First-principles data

the reaction Ru(Cp)* + O* → Ru(cyclo[CCHCHCHCH])* + OH* on Ru(0001) / harmonic transition-state theory on r2SCAN+rVV10//rev-vdW-DF2 (remark: the same calculation in rev-vdW-DF2 missed its lab check on barriers) / log10(kf/s⁻¹) at 200 °C, per site at unit coverages: -6.6 / log10(kf/s⁻¹) at 300 °C, per site at unit coverages: -3.4 / log10(kf/s⁻¹) at 400 °C, per site at unit coverages: -1.1 / log10(k_rev/s⁻¹) at 300 °C, per site at unit coverages: 1.6
surface reaction HCOOH(ad) → HCOO(ad) + H(ad) on ethylbenzene-modified Mo(110) (1.7 molecules nm⁻²), 1.75 nm² cell, PhEt: ethylbenzene / harmonic transition-state theory on r2SCAN+rVV10//rev-vdW-DF2 (remark: the same calculation in rev-vdW-DF2 missed its lab check on clean surfaces' barriers; the search may have missed a lower arrangement of the layer) / log₁₀ of the forward rate constant kf (s⁻¹) at 200 °C: 8.9 / log₁₀ of the forward rate constant kf (s⁻¹) at 300 °C: 9.6 / log₁₀ of the forward rate constant kf (s⁻¹) at 400 °C: 10.2 / log10(k_rev/s⁻¹) at 300 °C, per site at unit coverages: -3.0